formula	symmetry	case	theory	result
ThTe2I2	C2/m	(11-2) surface, ending in TeI over Th, from the bulk band edges	r2SCAN+rVV10	ionization potential 5.49 eV
FeSe2	Pa-3	neutral selenium vacancy, at the Se-rich extreme	r2SCAN	ΔEf 2.79 eV
LiMnFeF6	P321	(10-10) surface, terminated by half a layer of F over half a layer of F and F, from the bulk band edges	r2SCAN+U	ionization potential 7.53 eV
BaScGe	P4/nmm	-	r2SCAN+rVV10	μ_0M_s 0.11 T; spin polarization at EF 23 %